DFT results

## Mg2GaSbN4 in Pc, no. 7
r2SCAN+rVV10 results
bulk elastic modulus: 145 GPa

## Bi2In4Te9 in P21/m
HSE06+D3 results
atomic volume: 31.6 A^3/atom